Crystal	Case	Theory	Remark	Reaction energy without zero-point or thermal corrections [eV]	ΔG_rxn (200 °C, each gas at 1 bar) [eV]	ΔG_rxn (300 °C, each gas at 1 bar) [eV]	ΔG_rxn (400 °C, each gas at 1 bar) [eV]
reaction Mo(CH2CHCHCH2)3(g) + 3/2 (CH3)2NNH2(g) → Mo(s) + 3/2 CH3NCH2(g) + 21/4 C2H4(g) + 3/2 HCN(g)	-	optB88-vdW//rev-vdW-DF2	this method missed its lab check, putting depositions too far uphill	2.53	-2.76	-3.76	-4.74
reaction RuH2(PF3)4(g) + 1/2 O2(g) → Ru(s) + 4 PF3(g) + H2O(g)	-	rev-vdW-DF2	this method missed its lab check, putting depositions too far uphill	-0.30	-3.03	-3.58	-4.11
reaction Rh(CH2CHCHCH2)Cp(g) + 9 NH3(g) → Rh(s) + 9 HCN(g) + 29/2 H2(g)	-	optB88-vdW//rev-vdW-DF2	this method missed its lab check, putting depositions too far uphill	16.97	5.05	3.25	1.41
reaction Ir(acac)3(g) + 69/2 H2O2(g) → Ir(s) + 15 CO2(g) + 45 H2O(g)	acac: acetylacetonate	RPBE//rev-vdW-DF2	this method missed its lab check, putting depositions too far uphill	-110.40	-127.36	-130.69	-133.94